Computed values

TiN(111) with a full O layer on the sites of the next N layer and one third of the O terminated by H, versus amorphous SiO₂ (4.1 OH/nm²), initial uptake of MoCl5 after the inhibitor bis(dimethylamino)dimethylsilane (100 Pa; a layer with a one-molecule gap in each cell wherever it stays), P_prec = 10 Pa
functional: transition-state theory on optB88-vdW//r2SCAN+rVV10 (no better than guessing on published processes)
remark: r2SCAN+rVV10 missed its lab check on sticking probabilities; first steps on ideal surfaces, not a film's selectivity; one patch of a glass that a learned potential made; the slab has a lower form; this approach missed its lab check on selectivity; uptake on oxidised TiN is rough
lg of the uptake rate on surface-oxidised TiN relative to that on SiO₂, at 250 °C: 4.1